Within DFT (r2SCAN), the radium cerium palladium oxide Ra₂CePdO₆ [Fm3̄m, no. 225] is found to have a r2SCAN band gap before spin-orbit correction of 1.89 eV.
As measured, UO3 (phase not stated) has a band gap of 2.3 eV. Within DFT (r2SCAN), gamma-UO₃ [I4₁/amd, no. 141] is found to have a r2SCAN band gap before spin-orbit correction of 2.21 eV.
Within DFT (r2SCAN), the lithium actinium oxide LiAcO₂ [Cmcm, no. 63] is found to have a r2SCAN band gap before spin-orbit correction of 3.21 eV.
Within DFT (r2SCAN), the calcium yttrium silver telluride Ca₂YAgTe₄ [P2/m, no. 10] is found to have a r2SCAN band gap before spin-orbit correction of 0.74 eV.
the rubidium lutetium magnesium sulfide RbLuMgS₃ [Cmcm, no. 63] was studied in DFT (r2SCAN), where its r2SCAN band gap before spin-orbit correction equals 3.34 eV.
Within DFT (r2SCAN), In₂P₂S₆ [Pc, no. 7] is found to have a r2SCAN band gap before spin-orbit correction of 0.86 eV.
Within DFT (r2SCAN), Cs(HF)(H2PO4) [Pbca] is found to have a r2SCAN band gap before spin-orbit correction of 6.38 eV.
defect chalcopyrite CdGa₂Te₄ was studied in DFT (r2SCAN), where its r2SCAN band gap before spin-orbit correction equals 1.63 eV.
the cesium zinc arsenide CsZn₄As₃ [P4/mmm, no. 123] was studied in DFT (r2SCAN), where its r2SCAN band gap before spin-orbit correction equals 0.20 eV.
Within DFT (r2SCAN), the rubidium potassium lithium telluride RbKLi₂Te₂ [P4mm, no. 99] is found to have a r2SCAN band gap before spin-orbit correction of 3.02 eV.
Within DFT (r2SCAN), the potassium platinum sulfide K₂PtS₂ [Immm, no. 71] is found to have a r2SCAN band gap before spin-orbit correction of 1.49 eV.
Within DFT (r2SCAN), RbClO3 [R3m] is found to have a r2SCAN band gap before spin-orbit correction of 5.66 eV.
RbThSe₂Cl [P2₁/m, no. 11] was studied in DFT (r2SCAN), where its r2SCAN band gap before spin-orbit correction equals 2.86 eV.
Within DFT (r2SCAN), ZrPO₄ [Cm, no. 8] is found to have a r2SCAN band gap before spin-orbit correction of 3.81 eV.
Within DFT (r2SCAN), Na₄SiS₄ [P4̄2₁c, no. 114] is found to have a r2SCAN band gap before spin-orbit correction of 3.45 eV.
Within DFT (r2SCAN), K₂CeI₂Cl₄ [C2/m, no. 12] is found to have a r2SCAN band gap before spin-orbit correction of 1.19 eV.
Within DFT (r2SCAN), AgPbBrCl2 [P21/m] is found to have a r2SCAN band gap before spin-orbit correction of 2.56 eV.
Within DFT (r2SCAN), Mg2GeBr6 [P-31m] is found to have a r2SCAN band gap before spin-orbit correction of 3.49 eV.
La2YCuS5 [Pnma] was studied in DFT (r2SCAN), where its r2SCAN band gap before spin-orbit correction equals 0.90 eV.
Within DFT (r2SCAN), Na₂HfSi₂O₇ [P1̄, no. 2] is found to have a r2SCAN band gap before spin-orbit correction of 5.40 eV.
Within DFT (r2SCAN), the silver hafnium fluoride AgHfF₅ [Immm, no. 71] is found to have a r2SCAN band gap before spin-orbit correction of 3.31 eV.
Within DFT (r2SCAN), C₁₆H₁₅NO₂S [P1̄, no. 2] is found to have a r2SCAN band gap before spin-orbit correction of 2.95 eV.
the lithium copper hydride Li₄CuH₅ [R3̄m, no. 166] was studied in DFT (r2SCAN), where its r2SCAN band gap before spin-orbit correction equals 1.38 eV.
Within DFT (r2SCAN), calcite-type AlBO₃ [R3̄c, no. 167] is found to have a r2SCAN band gap before spin-orbit correction of 6.85 eV.
Within DFT (r2SCAN), Ba4SnS5 [I4] is found to have a r2SCAN band gap before spin-orbit correction of 2.10 eV.
Within DFT (r2SCAN), the gallium tin antimonide GaSn₄Sb₅ [R3m, no. 160] is found to have a r2SCAN band gap before spin-orbit correction of 0.25 eV.
Hg₂AsBr [Pmma, no. 51] was studied in DFT (r2SCAN), where its r2SCAN band gap before spin-orbit correction equals 0.64 eV.
PdTeI2 [P-1] was studied in DFT (r2SCAN), where its r2SCAN band gap before spin-orbit correction equals 0.24 eV.
Within DFT (r2SCAN), C₂H₇AgN₆O [P2₁/c, no. 14] is found to have a r2SCAN band gap before spin-orbit correction of 3.32 eV.
C₁₈H₁₁F [P2₁, no. 4] was studied in DFT (r2SCAN), where its r2SCAN band gap before spin-orbit correction equals 1.76 eV.
Within DFT (r2SCAN), the barium tin telluride BaSn₃Te₄ [Cmmm, no. 65] is found to have a r2SCAN band gap before spin-orbit correction of 0.46 eV.
Experimentally, Ag2CO3 (P21/m) has a band gap of 2.5 eV (monoclinic). monoclinic Ag₂CO₃ was studied in DFT (r2SCAN), where its r2SCAN band gap before spin-orbit correction equals 0.81 eV.